| formula | case | theory | remark | result |
|---|---|---|---|---|
| surface reaction RuO₄_ads → RuO₃_ads + O_ads on Ru(0001) with 11.8 × 10¹⁴ cm⁻² of preadsorbed Si | 1.02 nm² cell | optB88-vdW//rev-vdW-DF2 | the same calculation in rev-vdW-DF2 missed its lab check on clean surfaces' barriers; the layer has a lower arrangement that the search missed; the barrier may be too high, as the path starts above the reactants' lowest state; the saddle has no imaginary mode on a rigid slab; the surface itself rearranges; the layer rearranges into a lower form than its reference | apparent activation barrier, referenced to the gas-phase reactant -8.31 eV |
| reaction Mo((CH3)3CN)2(N(CH3)2)2* → Mo((CH3)3CN)(N(CH3)2)2* + (CH3)3CN* on Mo(110) precovered with 9.1 H per nm² | 1.75 nm² cell | RPBE//rev-vdW-DF2 | - | apparent activation barrier, referenced to the gas-phase reactant 0.65 eV; transition-state destabilisation relative to the clean surface, both energies referenced to the gas (positive = less stable) 0.87 eV |